First-principles data

| compound | space group | theory | density [g/cc] | cohesive energy of the solid [eV/atom] |
|---|---|---|---|---|
| monoclinic Mn₂CrI₃Br₄ | C2/m | r2SCAN+rVV10 | 4.53 | 2.91 |